Computed values

Calculations on a Zr atom (in C9H17N2Zr; bonded to 2 N and 5 C, and to 3 O of the surface) of the adsorbed product of the step O-H* + ZrCp(NMe2)3 → O-Zr(C5H5)(NMe2)2* + HNMe2 on hydroxylated monoclinic ZrO2(001) surface (7.5 bridging OH/nm²) (adsorption density 0.93 nm⁻²) with r²SCAN+rVV10 (remark: the product may have lower forms) yield a height above the topmost non-hydrogen atom of the adsorbate-free surface of 1.3 Å.

Calculations on a Mo atom (bonded to O and 4 Cl, and to 2 Si and Ti of the surface) of intact adsorbed MoOCl4 on TiSi2(001) (Strukturbericht C54, clean surface) (adsorption density 0.64 nm⁻²) with r²SCAN+rVV10 (remark: the thin slab distorts; the surface is metastable, as it has a lower form; partly dissociated, with a bond stretched by over 18%; at best metastable, as a reacted form is lower) yield a height above the topmost non-hydrogen atom of the adsorbate-free surface of 2.0 Å.